First-principles data

We ran r2SCAN+rVV10 on TcCCl₇ in P2₁/c, no. 14 and found that its volume is 23.8 Å³ per atom.
We ran r2SCAN+rVV10 on CuPCl in C2/m, no. 12 and found that its volume is 21.5 Å³ per atom.